r2SCAN run on scandium palladium telluride Sc2Pd8Te [P4/mmm, #123] finished: interband ε2 (3 eV) = 18, interband ε2 (5 eV) = 6.3